DFT results

RbTlVCl4 (space group I4mm) / r2SCAN+U+rVV10 / computed Eg^dir 2.97 eV / computed Eg^SOC 2.63 eV
CsCaCuH4 (space group P21/m) / DFT (r2SCAN) / valence-band separation Ev1 − Ev2 0.14 eV
Y3Mg3IrCuAu (space group P-6) / DFT (r2SCAN) / ρλ product along the least favorable axis 24.7 ×10⁻¹⁶ Ω m²
NbW8 (space group I4/mmm) / DFT (r2SCAN) / enthalpy of formation -0.03 eV atom⁻¹
K3CeBi3S8 (space group R-3m) / r2SCAN+rVV10 / formation energy relative to the convex hull 25 meV/atom / cohesion energy 3.78 eV atom⁻¹ / calculated density 4.44 g/cm3 / formation energy with SOC -1.083 eV atom⁻¹
Fe5V(PO4)6 (space group P1) / r2SCAN+U / vanadium electric field gradient (Vzz) -10.1 ×10²¹ V/m² / ηQ(V) 0.02 / magnitude of CQ(V) 12.7 MHz / highest ν_NQR(V) 2.72 MHz
MnPd2As (space group Fm-3m) / DFT (r2SCAN) / Mn–Pd nearest-neighbor distance 2.71 angstrom / Pd–As nearest-neighbor distance 2.71 angstrom
SrCa2AsN (space group P4/mmm) / DFT (r2SCAN) / Ca–N nearest-neighbor distance 2.38 angstrom / Sr–N nearest-neighbor distance 2.53 angstrom / Sr–As nearest-neighbor distance 3.37 angstrom
Y2Zn7Al (space group P-4m2) / DFT (r2SCAN) / Re(ε) at 633 nm -2.6 / imaginary part of the dielectric function at 633 nm 11
C16H10N4 (space group P-1) / r2SCAN+rVV10 / bulk modulus 15 GPa
C10H8MnN6O4S2 (space group P-1) / r2SCAN+rVV10 / single-crystal elastic constant C11 26.5 GPa / single-crystal elastic constant C12 14.2 GPa / single-crystal elastic constant C13 14.9 GPa / single-crystal elastic constant C22 25.6 GPa / single-crystal elastic constant C23 14.0 GPa / single-crystal elastic constant C33 31.1 GPa
PbPuCl6 (space group R-3) / r2SCAN+rVV10 / net spin moment 0.50 μB/atom